Simulation summary

optB88-vdW run on Li2PtSb (F-43m), neutral Li-on-Pt antisite, 32-atom cell, from the pure elements (remark: doubtful: it includes the strain energy of another functional's geometry) finished: defect formation energy = 0.31 eV
PBE run on CoNiAl2 (Pmma, orthorhombic), Co_Ni[0], 32-atom cell, from the pure elements (remark: doubtful: it includes the strain energy of another functional's geometry) finished: defect formation energy = 0.14 eV
r2SCAN run on Ga3P2As (P3m1, trigonal), As_P[0] (site 1 of 2), 24-atom cell, from the pure elements finished: defect formation energy = 0.15 eV
PBE run on SnGeSSe (R3m), neutral Sn vacancy, 28-atom cell, from the pure elements (remark: doubtful) finished: defect formation energy = 0.95 eV